Cl substituting for Al at the Σ3 (111)[1-10] symmetric tilt grain boundary in CsCl-type RhAl, one solute atom per 0.61 nm² by GGA-PBEsol (remark: not checked against measurements) -> segregation energy at the most stable site, relative to a substitutional site in bulk RhAl (negative = favorable segregation) -1.33 eV